DFT results

r²SCAN+rVV10 gives HgAsP (space group R3m, #160) an rms thermal displacement of Hg atoms parallel to c at 298 K of 0.215 Å, an rms vibrational amplitude of mercury in a direction perpendicular to c at 298 K of 0.285 Å, an rms thermal displacement of As atoms parallel to c at 298 K of 0.177 Å, an rms vibrational amplitude of arsenic in a direction perpendicular to c at 298 K of 0.101 Å, an rms thermal displacement of P atoms parallel to c at 298 K of 0.177 Å and an rms vibrational amplitude of phosphorus in a direction perpendicular to c at 298 K of 0.103 Å.
r²SCAN+rVV10 predicts that Ca₂BaTe₃ (space group P3̄m1, #164) (at 300 kelvin) has a lattice thermal conductivity (κl) along [100] of 4.1 W/(m K), a lattice thermal conductivity along the b axis of 4.1 W/(m K) and a κL,c of 4.5 W/(m K).
r²SCAN+rVV10 predicts that gallium(II) chloride (space group Pnna, #52) has an rms vibrational amplitude of gallium along a single axis at T = 298 K of 0.196 Å and an rms vibrational amplitude of chlorine along a single axis at T = 298 K of 0.187 Å.
HSE06 + SOC gives conduction electrons in TaCu₃Se₂S₂ (space group Cmm2, #35) a thermoelectric power at 600 K and a carrier density of 1e+18 cm⁻³ of -710 μV K⁻¹, a thermoelectric power at 600 K and a carrier density of 1e+19 cm⁻³ of -512 μV K⁻¹, a thermoelectric power at 600 K and a carrier density of 1e+20 cm⁻³ of -315 μV K⁻¹ and a thermoelectric power at 600 K and a carrier density of 1e+21 cm⁻³ of -125 μV K⁻¹.